First-principles data

HSE06 on r2SCAN+rVV10 geometries predicts that Li-doped m-ZrO2 (P21/c), 6.25 cat% Li, with 4.69% compensating O vacancies (zero stress, one Zr30Li2O61 special quasirandom structure (SQS)) (remark: not checked against measurements) has a computed electronic band gap (counting any defect levels) of 5.2 eV. PBEsol gives wurtzite-type GaN with magnesium substituted on 25% and hafnium on 25% of the cation sites (zero stress, one Ga24Mg12Hf12N48 special quasirandom structure (SQS)) (remark: the same calculation in HSE06 missed its lab check) a computed electronic band gap (counting any defect levels) of 1.7 eV. HSE06 on r2SCAN+rVV10 geometries gives wurtzite Ga0.75Sc0.25N doped with 16.7% In on the cation sites (stress-free, one Ga28Sc12In8N48 SQS, homogeneous ferroelectric reversal along the path through the layered-hexagonal nonpolar reference) a computed electronic band gap (at the transition state) of 2.4 eV. HSE06 on r2SCAN+rVV10 geometries gives monoclinic (P21/c) ZrO2 with Ge on 6.25% of the cation sites (clamped to the polar phase's (001) plane at -2% biaxial strain, in its own lowest orientation, one quasi-random Zr30Ge2O64 cell) (remark: not checked against measurements) a computed electronic band gap (counting any defect levels) of 5.0 eV. HSE06 on r2SCAN+rVV10 geometries gives rock salt AlN with Sc on 8.33% of the cation sites (stress-free, one quasi-random Al44Sc4N48 cell) (remark: this method missed its lab check) a computed electronic band gap (counting any defect levels) of 4.0 eV. HSE06 on r2SCAN+rVV10 geometries gives antipolar Pbca Hf0.5Zr0.5O2 co-doped with 12.5% Y and 6.25% Ge on the cation sublattice and charge-compensated by 3.12% vacancies on the O sublattice (zero stress, one Hf13Zr13Y4Ge2O62 special quasirandom structure (SQS)) (remark: not checked against measurements) a computed electronic band gap (counting any defect levels) of 5.3 eV. LDA gives a bilayer of α-In2Se3 (fourfold side down) in AbBcA CbBaC stacking (bottom-up stacking notation, uppercase anions) (remark: not checked against measurements; rough, as the gap is nearly or fully closed; a layer's own planes slip at some shifts, so it may keep its form only by symmetry; a negative gap means that bands overlap) a computed electronic band gap of -0.1 eV. r2SCAN+rVV10 gives polar orthorhombic Hf0.5Zr0.5O2 with Sn substituting for 6.25% of the cations ((001) epitaxial film, 0% biaxial strain, alloy modeled by one Hf15Zr15Sn2O64 SQS) (remark: not checked against measurements) a computed electronic band gap (counting any defect levels) of 4.3 eV. HSE06 on r2SCAN+rVV10 geometries predicts that Co:HfO2 in the antipolar Pbca phase, 3.12 cation% Co, with compensating V_O on 1.56% of O sites (zero stress, one Hf31CoO63 special quasirandom structure (SQS)) (remark: not checked against measurements) has a computed electronic band gap (counting any defect levels) of 4.4 eV. HSE06 on r2SCAN+rVV10 geometries gives wurtzite Al0.67Sc0.33N doped with 16.7% B on the cation sites ((0001) film, 0% biaxial strain, Al24Sc16B8N48 SQS cell, homogeneous polarization switching via the h-BN-like structure) a computed electronic band gap (at the transition state) of 2.2 eV. HSE06 on r2SCAN+rVV10 geometries predicts that Y:Hf0.5Zr0.5O2 in the antipolar Pbca phase, 6.25 cation% Y, with compensating V_O on 1.56% of O sites (film constrained in plane to the (111) net of the polar phase, biaxially strained by -2%, own lowest-energy orientation, alloy modeled by one Hf15Zr15Y2O63 SQS) (remark: not checked against measurements) has a computed electronic band gap (counting any defect levels) of 4.9 eV. HSE06 on r2SCAN+rVV10 geometries predicts that wurtzite Al0.75Sc0.25N doped with 8.33% B on the cation sites ((0001) film, +1% biaxial strain, Al32Sc12B4N48 SQS cell, homogeneous polarization switching via the h-BN-like structure) has a computed electronic band gap (at the transition state) of 2.9 eV.